Calculated properties

r²SCAN predicts that a (100)-oriented surface of Ag4Al5 intermetallic in I4/mmm, No. 139 (4.3 Å thick layer) has an E_surf of 0.93 J/m². HSE predicts that a (101)-oriented surface of BaMgAu intermetallic in P4/nmm, No. 129 (11.9 Å thick layer) (remark: doubtful: it includes the strain energy of another functional's geometry) has an E_surf of 0.61 J/m².